Calculated properties

Q: What does r2SCAN+rVV10 give for the (010) surface of Zn5In4As4Te5 (Cmc21)?
A: The γ_surf is 0.40 J m⁻².